According to DFT-r2SCAN, CuGe<sub>4</sub>Sr<sub>2</sub>Zn<sub>3</sub> (space group P-4m2) has a real part ε<sub>1</sub> of the complex permittivity for 633 nm light of 4.9 and an imaginary part of the relative permittivity at 633 nm of 13.
According to DFT-r2SCAN, N<sub>2</sub>SSc<sub>4</sub>Si (space group P-6m2) has a real part ε<sub>1</sub> of the complex permittivity for 633 nm light of 1.4 and an imaginary part of the relative permittivity at 633 nm of 9.0.
At the DFT-r2SCAN level, AuCo<sub>4</sub>Hf (space group F-43m) shows a real part ε<sub>1</sub> of the complex permittivity for 633 nm light of -3.2 and an imaginary part of the relative permittivity at 633 nm of 18.
At the DFT-r2SCAN level, AuPd<sub>2</sub>Sb (space group Fm-3m) shows a real part ε<sub>1</sub> of the complex permittivity for 633 nm light of 1.7 and an imaginary part of the relative permittivity at 633 nm of 17.